indium(III) phosphide (F-43m), substitutional S on the P site at the In core of the Lomer edge dislocation, Burgers vector 1/2⟨110⟩, line along ⟨110⟩, glide plane (001), core structure: 5/7 ring, one defect per 16.7 Å of line by HSE06 on r²SCAN geometries (remark: not checked against measurements; the crystal between the cell's cores is strongly sheared) -> equilibrium charge state q at the dislocation core for EF = E_VBM + Eg/2 1 e, equilibrium charge state q in the bulk for EF = E_VBM + Eg/2 1 e